Simulation summary

[RPBE on r²SCAN geometries] copper (Cu) [Fm-3m, #225], lead at a substitutional copper site at the extrinsic stacking fault on the (111) plane (remark: not checked against measurements): segregation energy at the site closest to the fault plane (negative = bound) = -0.063 eV
[r2SCAN meta-GGA] carborundum (SiC) [F-43m, #216], lead at a substitutional silicon site at the extrinsic stacking fault on the (111) plane, defect charge of 0 (remark: not checked against measurements): segregation energy at the site closest to the fault plane (negative = bound) = 0.047 eV, segregation energy at the lowest-energy site near the fault (negative = bound) = -0.049 eV, Δγ per 1% of sites (dilute random solution estimate) = 2.1 mJ/m²
[PBEsol on r²SCAN geometries] elemental ruthenium (Ru) [P63/mmc, #194], substitutional Y on the Ru site at the maximum of the generalized stacking fault energy (GSFE) curve for 1/3[1-100] slip on the (0001) plane (remark: not checked against measurements; the reference site may not be converged): segregation energy at the site closest to the fault plane (negative = bound) = -1.093 eV
[PBEsol on r²SCAN geometries] gallium mononitride (GaN) [F-43m, #216], beryllium replacing gallium at the intrinsic stacking fault on the (111) plane, defect charge of -1 (remark: not checked against measurements): dopant segregation energy at the site closest to the fault plane, taken from the side of the polar fault with the lower dopant energy, negative values meaning segregation is favored = 0.098 eV, dopant segregation energy at the most favorable site near the fault, taken from the side of the polar fault with the lower dopant energy, negative values meaning segregation is favored = 0.004 eV
[RPBE on r²SCAN geometries] Al [Fm-3m], Ta on Al's site at the top of the slip by 1/6[11-2] on (111) (remark: not checked against measurements; the reference site may not be converged): segregation energy at the site closest to the fault plane (negative = bound) = 0.055 eV